Compound, Symmetry, System, Functional, Remark, Result
AuCuBi, P4/nmm, -, DFT-PBEsol, -, theoretical density 13.36 g cm⁻³; average nearest-neighbour interatomic distance 2.700 angstrom; unit cell dimension a 4.200 angstrom; lattice parameter c 6.619 angstrom; average distance from the Bi site to its first coordination shell 2.784 angstrom
Mg3SeTe2, P-3m1, -, MACE-MPA-0 (machine-learned potential), without LO-TO splitting, highest phonon wavenumber at q = 0 (without LO–TO splitting) 267 1/cm
Ga2Al2N3As, Cm, -, DFT-PBE, -, shortest As–X distance (X in the first shell) 2.292 angstrom; longest As bond length in the first coordination shell 2.307 angstrom
T1-phase NaNbO3, Cmcm, -, SevenNet-0 (machine-learned potential), -, energy difference ΔE with respect to the Pm-3m phase -18.60 meV per atom
Ti2Ru4PtAl3, R3m, +1.5% uniaxial strain along [0001], DFT-PBE, -, volume 14 Å^3/atom
ordered In0.5Ga0.5P0.5As0.5, R3m, -0.75% uniaxial strain along [0001], GFN1-xTB (tight binding), without LO-TO splitting, highest phonon wavenumber at q = 0 (without LO–TO splitting) 323 1/cm
Y3TaO7, Cmmm, -, SevenNet-l3i5 (machine-learned potential), -, frequency of the lowest Γ-point optical mode (negative values denote imaginary frequencies) -151.0 1/cm
CuCo2, P-6m2, -, DFT-PBE, -, density of states N(E) averaged over approximately E_F ± 0.4 eV 0.886 states/eV per atom; spin polarisation in the vicinity of the Fermi level -60.61 %; largest single-site spin moment (m_max) 1.659 μ_B